First-principles data

tetragonal Pt4NbV3 (I4/mmm)
functional: HSE12
theoretical VBM–CBM gap: 0.00 eV

MgAl2O4 spinel (Fd-3m), +1.2% uniaxial strain along [111]
functional: RS-DDH
theoretical VBM–CBM gap: 8.66 eV

rhombohedral GaSiS (R-3m)
functional: optPBE-vdW
theoretical VBM–CBM gap: 0.85 eV

tetragonal SnHg4Se5 (I-4)
functional: PBEsol
theoretical VBM–CBM gap: 0.52 eV

monoclinic Bi3SbS3Te3 (Pm), under uniaxial strain of -2.4% in the [010] direction
functional: HSE06+D3(BJ)
theoretical VBM–CBM gap: 0.87 eV

rhombohedral ordered ZnS0.5Te0.5 (R3m)
functional: HSE06
theoretical VBM–CBM gap: 1.29 eV
experimental value: ZnS0.5Te0.5 (alloy): band gap 2.36 eV

monoclinic Rb4RuO4 (C2/m)
functional: TPSSh
theoretical VBM–CBM gap: 1.39 eV

tetragonal Rb5AgO2Te (P4/mmm)
functional: HISS
theoretical VBM–CBM gap: 2.95 eV

tetragonal CaLuRh2 (P4/mmm)
functional: LDA (VWN)+SOC
theoretical VBM–CBM gap: 0.00 eV

rhombohedral ordered ReSTe0.25Se0.75 (R3m)
functional: HISS
theoretical VBM–CBM gap: 0.73 eV

Ca2Au2AsP (C2/m)
functional: r²SCAN
theoretical VBM–CBM gap: 0.00 eV

monoclinic ordered Mg0.25Cd0.25Zn0.5S (Cm), +0.8% equibiaxial strain in (001)
functional: HSE06
theoretical VBM–CBM gap: 3.06 eV